First-principles data

HSE06 run on Lu2Cu2SrPbSe6 [Amm2, orthorhombic] (remark: doubtful: it includes the strain energy of another functional's geometry) finished: ΔH_mix relative to LuCuPbSe3 (Cmcm) and LuCuSrSe3 (Cmcm) = -1.312 meV per atom